{"formula": "amorphous phase of In-Ga-Zn-O with 1:3:2 cation stoichiometry", "case": "O atom (bonded to 2 Ga and 1 Zn; 3.03 Å from the defect) at an O vacancy (charge 0; the missing O was bonded to 1 In, 1 Ga and 1 Zn; nearest metals Zn at 1.7 Å, In at 2.0 Å, Ga at 2.6 Å, Zn at 3.2 Å and Ga at 3.6 Å)", "xc": "HSE06 on r²SCAN geometries", "remark": "such values missed their lab check; a learned potential made the glass", "¹⁷O quadrupole coupling constant (C_Q) [MHz]": 5.68}
{"formula": "free-standing 1T-PtSe2 monolayer with Ni at the Pt site", "xc": "HSE06 hybrid DFT", "remark": "such sites, shapes and spins missed their lab check", "total magnetic moment (spin only) in charge state 0 [μ_B]": 0.0, "d_min(Ni–Se) in charge state 0 [angstrom]": 2.40, "atomic charge of Ni by Bader partitioning, total charge 0 [e]": 0.48, "total magnetic moment (spin only) in charge state -1 [μ_B]": 1, "d_min(Ni–Se) in charge state -1 [angstrom]": 2.41, "atomic charge of Ni by Bader partitioning, total charge -1 [e]": 0.63}
{"formula": "cubic Fe", "sg": "Im-3m, no. 229", "case": "under (001)[100] shear, all other stress components relaxed", "xc": "r2SCAN meta-GGA", "remark": "the same calculation in PBEsol missed its lab check; functionals differ widely for this metal", "ideal shear strength τ_max (first peak of true stress vs. strain) [GPa]": 10.8}
{"formula": "gaseous W(C6H6)", "case": "name: (benzene)tungsten", "xc": "ωB97M-V//ωB97X-D3(BJ)", "remark": "not checked against measurements; a ground state's spin is unsure", "vertical ionization energy [eV]": 5.81, "adiabatic IE [eV]": 5.82, "vertical electron affinity (VEA) [eV]": 0.77, "adiabatic electron affinity [eV]": 0.81, "vertical detachment energy (VDE) of the anion [eV]": 0.78}
{"formula": "O interstitial in 1:4:1 (In:Ga:Zn) amorphous In-Ga-Zn oxide", "case": "at a site where it rests at charge 0 as a peroxide ion, with O bonded to In at 2.17 Å, In at 2.23 Å, and O bonded to Ga at 1.93 Å, Ga at 2.02 Å", "xc": "HSE06 hybrid DFT", "remark": "a learned potential made the glass; not checked against measurements, and a related check on crystals missed; a single hole may be bound too weakly; one site in one model", "effective correlation energy U [eV]": -0.65}
{"formula": "acid hydrolysis of the Si–N bond in the SiCN cluster model Si(OH)3-NHCH3 by aqueous H3O⁺", "case": "3 additional explicit H₂O, etchant at 1 mol L⁻¹, associative reaction path", "xc": "r²SCAN-D4/SMD//B3LYP-D4", "remark": "this method missed its lab check; ωB97M-V's Si-N barriers are far below those from measured etch rates", "ΔG‡ at 25 °C (maximum rise in G from the reactants or any prior minimum) [kJ/mol]": 31.0, "log10 k (Eyring, per bond, k in s⁻¹, 25 °C, 1 M etchant)": 7.4}
{"formula": "CCHCO* fragmentation step giving CHC* + CO* on an Ru(0001) slab", "xc": "optB88-vdW//rev-vdW-DF2", "remark": "not checked against measurements", "surface reaction energy ΔE, each adsorbate in its own cell [eV]": -0.56}
{"formula": "a-InGaZnO4 obtained at a quenching rate of 3 K ps⁻¹", "case": "O atom (bonded to 2 Ga and 2 Zn at 1.93 to 2.06 Å), quenched sample no. 4, free of defects", "xc": "LAK on r²SCAN geometries", "remark": "such values missed their lab check; a learned potential made the glass", "¹⁷O quadrupole coupling constant (C_Q) [MHz]": 3.07}